Calculated properties

According to PBEsol+D3(BJ), hcp Ag has a density of states within about 0.2 eV of the Fermi energy of 0.291 states/eV per atom and a mean magnitude of the group velocity on the Fermi surface of 13.07 10⁵ m/s.
At the HSE12 level, Ti2Ni2CuAl5(100) surface [P4/mbm] (slab thickness = 4.3 Å) shows a density of states within about 0.2 eV of the Fermi energy of 0.430 states/eV per atom.
At the r2SCAN level, Hf3NbN4 [R-3m] shows a density of states within about 0.2 eV of the Fermi energy of 0.323 states/eV per atom.
According to HSE06, Ca2Mg3Zn(10-10) surface [P6_3/mmc] (slab thickness = 10.6 Å) has a density of states within about 0.2 eV of the Fermi energy of 0.678 states/eV per atom.
According to LDA, HfPdIn [P-62m] has a density of states within about 0.2 eV of the Fermi energy of 0.488 states/eV per atom.
According to rMS-RPBEl, a 2D form of MnS2 [R-3m] (3 monolayers) has a density of states within about 0.2 eV of the Fermi energy of 0.157 states/eV per atom, an electron spin polarization in an energy window around EF of -16.23 % and a largest atomic spin magnetic moment of 2.935 μ_B.
According to PBEsol, Sc4HfN4(10-11) surface [R-3m] (slab thickness = 8.2 Å) has a density of states within about 0.2 eV of the Fermi energy of 0.450 states/eV per atom.
According to PBEsol, the (110) surface of AgAl8 [I4/mmm] (12.1 Å film) (remark: doubtful) has a density of states within about 0.2 eV of the Fermi energy of 0.370 states/eV per atom.
According to BEEF-vdW, La2YRhPd2Sn3(010) surface [Amm2] (slab thickness = 13.1 Å) has a density of states within about 0.2 eV of the Fermi energy of 0.590 states/eV per atom.
At the HSEsol level, Zr2Ir6B [Fm-3m] shows a density of states within about 0.2 eV of the Fermi energy of 0.295 states/eV per atom.
At the PBEsol level, a (001) film of ZrIr4Sn6 (about 10 Å thick (on the ordered crystal's own axes)) shows a density of states within about 0.2 eV of the Fermi energy of 0.496 states/eV per atom.
At the HSE06 level, Ir3Ga2Al(101) surface [P4/mmm] (slab thickness = 8.6 Å) shows a density of states within about 0.2 eV of the Fermi energy of 0.172 states/eV per atom.
According to TM, Ca4Sb2N [I4/mmm] has a density of states within about 0.2 eV of the Fermi energy of 0.479 states/eV per atom.
At the r2SCAN+D3(BJ) level, Nb2WTiC4 [R3m] shows a density of states within about 0.2 eV of the Fermi energy of 0.339 states/eV per atom.
According to r2SCAN, BaPtIn3(100) surface [I4mm] (slab thickness = 4.8 Å) has a density of states within about 0.2 eV of the Fermi energy of 0.703 states/eV per atom.
According to HSE06, BaAg2Bi2(100) surface [P4/nmm] (slab thickness = 7.4 Å) has a density of states within about 0.2 eV of the Fermi energy of 0.388 states/eV per atom.
At the r2SCAN+SOC level, Zr2BN(001) surface [Cmcm] (slab thickness = 4.8 Å) shows a density of states within about 0.2 eV of the Fermi energy of 0.544 states/eV per atom.
According to vdW-DF-cx, CuInSn(11-20) surface [R-3m] (slab thickness = 6.7 Å) has a density of states within about 0.2 eV of the Fermi energy of 0.500 states/eV per atom.
At the r2SCAN level, the (110) surface of Fe8Ga [I4/mmm] (6.0 Å film) shows a density of states within about 0.2 eV of the Fermi energy of 0.773 states/eV per atom, an electron spin polarization in an energy window around EF of -60.53 % and a largest atomic spin magnetic moment of 3.002 μ_B.
At the r2SCAN level, the (100) surface of YTi2Co2 [I4/mmm] (8.2 Å film) shows a density of states within about 0.2 eV of the Fermi energy of 1.105 states/eV per atom.
At the PBEsol level, V2Se3 [P2_1/m] shows a density of states within about 0.2 eV of the Fermi energy of 0.679 states/eV per atom, an arithmetic mean of the Voigt and Reuss shear moduli of 55.38 GPa, a polycrystalline Young's modulus (Hill) of 136.6 GPa, a ν_VRH of 0.233, a polycrystalline longitudinal elastic wave velocity vl of 4.923 km/s and a vt (polycrystal) of 2.903 km/s.
According to vdW-DF3-opt1, PdAu3Cu2In3(10-10) surface [P-62m] (slab thickness = 19.8 Å) (remark: doubtful) has a density of states within about 0.2 eV of the Fermi energy of 0.337 states/eV per atom.
At the HSE12 level, CoSn4(110) surface [I4_1/acd] (slab thickness = 4.3 Å) shows a density of states within about 0.2 eV of the Fermi energy of 0.281 states/eV per atom.
According to PBEsol, the (101) surface of MoSi2-type Au2Al [I4/mmm] (9.3 Å film) has a density of states within about 0.2 eV of the Fermi energy of 0.304 states/eV per atom.
According to r2SCAN+D3(BJ), TiTe2 [P63mc] has a density of states within about 0.2 eV of the Fermi energy of 0.436 states/eV per atom.
At the r2SCAN level, the (100) surface of CeOsSi3 [I4mm] (6.2 Å film) shows a density of states within about 0.2 eV of the Fermi energy of 1.170 states/eV per atom.
At the r2SCAN+rVV10 level, the (100) surface of Sc4SiPS2 [I-4m2] (5.2 Å film) (remark: doubtful) shows a density of states within about 0.2 eV of the Fermi energy of 0.406 states/eV per atom.
At the LDA level, Hf5Zn(110) surface [P4/mmm] (slab thickness = 4.4 Å) shows a density of states within about 0.2 eV of the Fermi energy of 1.286 states/eV per atom.
At the r2SCAN level, Pd8AgZn2(100) surface [C2/m] (slab thickness = 6.5 Å) (remark: doubtful: the average over energy may be far from the value at the Fermi level itself, and can even change the other way) shows a density of states within about 0.2 eV of the Fermi energy of 0.784 states/eV per atom.
At the HSE06 level, CaAg3Ga3(010) surface [P2_1/m] (slab thickness = 10.9 Å) shows a density of states within about 0.2 eV of the Fermi energy of 0.344 states/eV per atom.
According to v2-sregTM, ZrCd(100) surface [P4/nmm] (slab thickness = 9.2 Å) has a density of states within about 0.2 eV of the Fermi energy of 1.026 states/eV per atom.
According to PBEsol, Pd2AuSn4(10-11) surface [R-3m] (slab thickness = 11.2 Å) has a density of states within about 0.2 eV of the Fermi energy of 0.324 states/eV per atom.